Compound, Space group, System, Theory, Remark, Average electron effective mass [mₑ], lab value
CaSnZr2O6, P4/mmm, -, r²SCAN, -, 0.70, -
SnS2, Fd-3m, "+1.6% uniaxial strain along [111], other dimensions held", PBEsol, -, 0.40, -
Sr2ZrPbO6, P4/mmm, on the lattice of Sr2ZrTiO6, LDA, -, 0.34, -
rock-salt SrO, Fm-3m, -, LDA, -, 0.51, "electron mass 0.77 m_e (polaron, Hall mobility)"
rock-salt magnesium oxide, -, -1.6% biaxial strain in the (001) plane, r²SCAN, -, 0.35, -
Bi2S3 (bismuth(III) sulfide), -, "2D sheet, +1.5% uniaxial strain along a shortest lattice vector", PBEsol, -, 0.14, -
Mg4TeO7, F-43m, -1.2% biaxial strain in the (001) plane, PBEsol, -, 0.29, -
Sn7ZnO8, Pmm2, "-1.5% biaxial strain in the (001) plane, other dimensions held", r2SCAN+D3(BJ), -, 0.42, -
Na2ZnSiO4 (sodium zinc orthosilicate), Pc, -2.4% biaxial strain in the (001) plane, revPBE, -, 0.43, -
spinel cadmium aluminate, -, -, PBE+D3(BJ), -, 0.29, -
Ta3VO10, Pm, -, r²SCAN, doubtful, 2.41, -
ordered W0.5Mo0.5Te2, P-6m2, -2.25% biaxial strain in the (0001) plane, optB88-vdW, -, 0.42, -
Li2W2O7 (lithium ditungstate), P-1, -2% biaxial strain in the (001) plane, optB88-vdW, -, 3.44, -
Cu2GaScO4, P-3m1, -, PBE+U, -, 0.44, -
ordered MoSe0.5S1.5, -, "2D sheet, -0.8% biaxial strain in its plane", PW91, -, 0.53, -
Cd3HgZn2S6, Cm, "+2.4% uniaxial strain along [100], other dimensions held", RPBE, -, 0.14, -